According to HSE, HfNbSi₂C₄ (#156) has a computed band gap of 0.00 eV.

According to r²SCAN, ScCuPb (#189) (+1.6% (101̄0) biaxial strain) has a lattice constant c of 4.448 Å, a density of 8.601 g/cm³, a mean distance to the nearest neighbour of 2.804 Å, a shortest distance from Pb to its first shell of neighbours of 2.697 Å, a longest distance from Pb to its first shell of neighbours of 3.008 Å and a strain normal to the (10-10) plane of -1.330 %.